Crystal & Space group & System & Functional & Remark & top zone-centre optical mode [cm^-1] \\
\hline
trigonal RbLiTeBr6 & P312 & - & PBEsol+D3 & doubtful: it relaxed to a cell whose proportions differ from the given one's by over 8%; without LO-TO splitting & 297 \\
cubic Be3ZnSe4 & P-43m & at 7.5 GPa & vdW-DF3-opt1 & without LO-TO splitting & 605 \\
hexagonal BaCaOTe & P63mc & - & LC-ωPBE & without LO-TO splitting & 562 \\
LaCdGa2Al & I-4m2 & - & DFT (PBEsol) & without LO-TO splitting & 245 \\
triclinic LiI2 & P-1 & - & r2SCAN meta-GGA & without LO-TO splitting & 296 \\
triclinic Cd2SiGePAs3 & P1 & - & PET-OMat-S (machine-learned potential) & without LO-TO splitting & 416 \\
orthorhombic PtCo2 & Cmcm & - & r2SCAN meta-GGA & without LO-TO splitting & 254 \\
rhombohedral Si5C3 & R3m & +2% uniaxial strain along [0001], other dimensions held & non-SCC DFTB (tight binding) & doubtful: it relaxed to a cell whose proportions differ from the given one's by over 8%; without LO-TO splitting & 991 \\
monoclinic Fr2Tl2I3Br & Pm & +1% uniaxial strain along [001] & DFT (PBEsol) & without LO-TO splitting & 74 \\
rhombohedral InScO2 & R-3m & - & DFT-LDA & without LO-TO splitting & 611 \\
Ti2Ge3C5 & R3m & - & DFT (PBEsol) & without LO-TO splitting & 748 \\
monoclinic MgAg2Al2 & C2/m & - & DFT (PBEsol) & without LO-TO splitting & 341 \\
tetragonal MgAl2GeN4 & I-42m & - & vdW-DF-cx & without LO-TO splitting & 692 \\
tetragonal CaNi3B & P4mm & - & SevenNet-l3i5 (machine-learned potential) & without LO-TO splitting & 531 \\
SrRhGa3 & I4mm & - & DFT (PBEsol) & without LO-TO splitting & 227 \\
Pd3Au & I4/mmm & at 2 GPa & HISS & doubtful: it relaxed to a cell whose proportions differ from the given one's by over 8%; without LO-TO splitting & 202 \\